Simulation summary

crystal  space group  system  theory  work function φ [eV]
intermetallic V6IrAl  Pm-3  (312)-oriented surface  DFT-r2SCAN  4.03
intermetallic Hf2Ir  Pnma  (112)-oriented surface  DFT-r2SCAN  4.01